Simulation summary

Crystal, Symmetry, System, Theory, Remark, Result
Cs2Zn2STe2, C2/m, "(110) facet, t_film = 8.2 Å", DFT-HSE06, -, ionization potential 4.3 eV
merenskyite (palladium ditelluride), -, "antimony-for-palladium substitution, 1 in every 9 substituted", DFT-r2SCAN, doubtful, ΔE_sub 1.2 eV